| Formula | System | Functional | Remark | Result |
|---|---|---|---|---|
| gaseous Ir(O)H | name: hydridooxoiridium | binary-encounter-Bethe (BEB) theory on G0W0 levels//ωB97X-D3(BJ) | not checked against measurements | total electron-impact ionization cross section at 10 eV 0.156 Å²; total electron-impact ionization cross section at 12 eV 0.779 Å²; total electron-impact ionization cross section at 15 eV 1.87 Å²; total electron-impact ionization cross section at 20 eV 3.85 Å²; total electron-impact ionization cross section at 30 eV 6.31 Å²; total electron-impact ionization cross section at 50 eV 8.22 Å² |
| gaseous V(O)H2 | name: dihydridooxovanadium | binary-encounter-Bethe (BEB) theory on G0W0 levels//ωB97X-D3(BJ) | not checked against measurements | total electron-impact ionization cross section at 10 eV 0.00588 Å²; total electron-impact ionization cross section at 12 eV 0.207 Å²; total electron-impact ionization cross section at 15 eV 1.08 Å²; total electron-impact ionization cross section at 20 eV 2.56 Å²; total electron-impact ionization cross section at 30 eV 4.39 Å²; total electron-impact ionization cross section at 50 eV 5.87 Å² |
| gaseous Mg(OiPr)2 | name: diisopropoxomagnesium | binary-encounter-Bethe (BEB) theory on G0W0 levels//ωB97X-D3(BJ) | not checked against measurements | total electron-impact ionization cross section at 10 eV 0.117 Å²; total electron-impact ionization cross section at 12 eV 0.953 Å²; total electron-impact ionization cross section at 15 eV 3.30 Å²; total electron-impact ionization cross section at 20 eV 8.72 Å²; total electron-impact ionization cross section at 30 eV 16.5 Å²; total electron-impact ionization cross section at 50 eV 22.9 Å² |
| gaseous OsOCl | name: chlorooxoosmium | binary-encounter-Bethe (BEB) theory on Hartree-Fock orbitals with an ωB97M-V threshold | not checked against measurements | total electron-impact ionization cross section at 10 eV 0.0492 Å²; total electron-impact ionization cross section at 12 eV 0.378 Å²; total electron-impact ionization cross section at 15 eV 1.26 Å² |
| gaseous SiMe2(NCO) | name: (isocyanato)dimethylsilicon | binary-encounter-Bethe (BEB) theory on G0W0 levels//ωB97X-D3(BJ) | not checked against measurements | total electron-impact ionization cross section at 10 eV 0.267 Å²; total electron-impact ionization cross section at 12 eV 0.648 Å²; total electron-impact ionization cross section at 15 eV 1.79 Å²; total electron-impact ionization cross section at 20 eV 4.93 Å²; total electron-impact ionization cross section at 30 eV 9.54 Å²; total electron-impact ionization cross section at 50 eV 13.4 Å² |
| gaseous SiCl2(NMe3) | name: dichloro(trimethylamine)silicon | binary-encounter-Bethe (BEB) theory on G0W0 levels//ωB97X-D3(BJ) | not checked against measurements | total electron-impact ionization cross section at 10 eV 0.490 Å²; total electron-impact ionization cross section at 12 eV 1.40 Å²; total electron-impact ionization cross section at 15 eV 3.96 Å²; total electron-impact ionization cross section at 20 eV 8.97 Å²; total electron-impact ionization cross section at 30 eV 16.0 Å²; total electron-impact ionization cross section at 50 eV 21.3 Å² |
| gaseous PdH(hfac) | name: (hexafluoroacetylacetonato)hydridopalladium | binary-encounter-Bethe (BEB) theory on G0W0 levels//ωB97X-D3(BJ) | not checked against measurements | total electron-impact ionization cross section at 10 eV 0.0212 Å²; total electron-impact ionization cross section at 12 eV 0.533 Å²; total electron-impact ionization cross section at 15 eV 1.92 Å²; total electron-impact ionization cross section at 20 eV 5.65 Å²; total electron-impact ionization cross section at 30 eV 12.9 Å²; total electron-impact ionization cross section at 50 eV 20.4 Å² |
| gaseous MeOCH2CH2OMe | name: 1,2-dimethoxyethane | binary-encounter-Bethe (BEB) theory on Hartree-Fock orbitals with an ωB97M-V threshold | not checked against measurements | total electron-impact ionization cross section at 10 eV 0.0114 Å²; total electron-impact ionization cross section at 12 eV 0.238 Å²; total electron-impact ionization cross section at 15 eV 1.08 Å² |
| gaseous BHI | name: hydridoiodoboron | binary-encounter-Bethe (BEB) theory on G0W0 levels//ωB97X-D3(BJ) | not checked against measurements | total electron-impact ionization cross section at 10 eV 0.191 Å²; total electron-impact ionization cross section at 12 eV 0.824 Å²; total electron-impact ionization cross section at 15 eV 2.26 Å²; total electron-impact ionization cross section at 20 eV 4.29 Å²; total electron-impact ionization cross section at 30 eV 6.67 Å²; total electron-impact ionization cross section at 50 eV 7.97 Å² |
| gaseous Zr(SiH3)(NMe2)3 | name: tris(dimethylamido)(silyl)zirconium | binary-encounter-Bethe (BEB) theory on G0W0 levels//ωB97X-D3(BJ) | not checked against measurements | total electron-impact ionization cross section at 10 eV 1.29 Å²; total electron-impact ionization cross section at 12 eV 3.29 Å²; total electron-impact ionization cross section at 15 eV 7.37 Å²; total electron-impact ionization cross section at 20 eV 15.6 Å²; total electron-impact ionization cross section at 30 eV 26.8 Å²; total electron-impact ionization cross section at 50 eV 35.2 Å² |
| gaseous P(O)H2 | name: dihydridooxophosphorus | binary-encounter-Bethe (BEB) theory on G0W0 levels//ωB97X-D3(BJ) | not checked against measurements | total electron-impact ionization cross section at 10 eV 0.00628 Å²; total electron-impact ionization cross section at 12 eV 0.157 Å²; total electron-impact ionization cross section at 15 eV 0.681 Å²; total electron-impact ionization cross section at 20 eV 1.90 Å²; total electron-impact ionization cross section at 30 eV 3.74 Å²; total electron-impact ionization cross section at 50 eV 5.29 Å² |
| gaseous Sc(NH2)(OiPr)2 | name: amidodiisopropoxoscandium | binary-encounter-Bethe (BEB) theory on G0W0 levels//ωB97X-D3(BJ) | not checked against measurements | total electron-impact ionization cross section at 10 eV 0.160 Å²; total electron-impact ionization cross section at 12 eV 1.22 Å²; total electron-impact ionization cross section at 15 eV 3.97 Å²; total electron-impact ionization cross section at 20 eV 10.2 Å²; total electron-impact ionization cross section at 30 eV 19.0 Å²; total electron-impact ionization cross section at 50 eV 26.4 Å² |
| gaseous IrMe(CO)3 | name: tricarbonyl(methyl)iridium | binary-encounter-Bethe (BEB) theory on G0W0 levels//ωB97X-D3(BJ) | not checked against measurements | total electron-impact ionization cross section at 10 eV 0.394 Å²; total electron-impact ionization cross section at 12 eV 1.51 Å²; total electron-impact ionization cross section at 15 eV 3.30 Å²; total electron-impact ionization cross section at 20 eV 6.89 Å²; total electron-impact ionization cross section at 30 eV 12.7 Å²; total electron-impact ionization cross section at 50 eV 17.7 Å² |
| gaseous IrO(OH)2 | name: dihydroxooxoiridium | binary-encounter-Bethe (BEB) theory on G0W0 levels//ωB97X-D3(BJ) | not checked against measurements | total electron-impact ionization cross section at 10 eV 0.0401 Å²; total electron-impact ionization cross section at 12 eV 0.486 Å²; total electron-impact ionization cross section at 15 eV 1.54 Å²; total electron-impact ionization cross section at 20 eV 3.85 Å²; total electron-impact ionization cross section at 30 eV 7.24 Å²; total electron-impact ionization cross section at 50 eV 10.3 Å² |